Simulation summary

Q: What does transition-state theory on optB88-vdW//r2SCAN+rVV10 (no better than guessing on published processes) give for the initial uptake of tetrakis(dimethylamido)hafnium after the inhibitor bis(dimethylamino)dimethylsilane (100 Pa; a full layer wherever it stays) on bare (100) face of TiN vs. amorphous HfO2 with 6.7 OH per nm² (precursor partial pressure 10 Pa) (remark: r2SCAN+rVV10 missed its lab check on sticking probabilities; first steps on ideal surfaces, not a film's selectivity; one patch of a glass that a learned potential made; the limits are for a further step that takes 1 s or no time; this approach missed its lab check on selectivity; uptake on HfO2 is rough; uptake on TiN(100) is rough)?
A: The lower-bound estimate of the decadic logarithm of the uptake-rate ratio of TiN(100) to HfO2 at 150 °C is -26.1, the lower-bound estimate of the decadic logarithm of the uptake-rate ratio of TiN(100) to HfO2 at 250 °C is -23.6, the lower-bound estimate of the decadic logarithm of the uptake-rate ratio of TiN(100) to HfO2 at 350 °C is 8.4, the upper bound on log10(r_TiN(100)/r_HfO2) at 150 °C is -17.2, the upper bound on log10(r_TiN(100)/r_HfO2) at 250 °C is -13.8 and the upper bound on log10(r_TiN(100)/r_HfO2) at 350 °C is 13.3.